First-principles data

optB88-vdW run on monoclinic BrSSb2ScSe3 (Cm, no. 8) (remark: doubtful: it includes the strain energy of another functional's geometry) finished: formation energy = -0.9 eV atom⁻¹
SevenNet-0 (machine-learned potential) run on rhombohedral BaHfLaO6Sc (R3, no. 146) finished: formation energy = -3.4 eV atom⁻¹
WC run on rhombohedral Cu3Se2 (R32, no. 155) finished: formation energy = 0.0 eV atom⁻¹; vs experiment: Cu3Se2 (P-421m): formation enthalpy -96.8 kJ/mol, or -0.201 eV/atom (298.15 K, mean of direct synthesis calorimetry and electrochemical cell results)
r²SCAN+D3(BJ) run on hexagonal CsLiSe (P-6m2, no. 187) (remark: doubtful: it includes the strain energy of another functional's geometry) finished: formation energy = -1.3 eV atom⁻¹
r2SCAN run on Sc2SeI4 (I4/mmm) finished: formation energy = -0.4 eV atom⁻¹
RPA@r²SCAN run on rhombohedral Ge4Ni2Pt (R-3m, no. 166) finished: formation energy = -0.2 eV atom⁻¹
BEEF-vdW run on hexagonal AgLiSb2Sr2 (P-6m2, no. 187) finished: formation energy = -0.8 eV atom⁻¹
r²SCAN+rVV10 run on K4NiP2S8 (P-1) finished: formation energy = -1.0 eV atom⁻¹
SOGGA run on orthorhombic Mg2SnO4 (magnesium orthostannate) (Pbam, no. 55) finished: formation energy = -2.3 eV atom⁻¹
MACE-MPA-0 (machine-learned potential) run on VRu3 (Pmm2) finished: formation energy = -0.1 eV atom⁻¹
BEEF-vdW run on tetragonal GaKTe2 (I-42d, no. 122) finished: formation energy = -0.7 eV atom⁻¹
vdW-DF-cx run on monoclinic HfKO3 (C2/m, no. 12) finished: formation energy = -2.8 eV atom⁻¹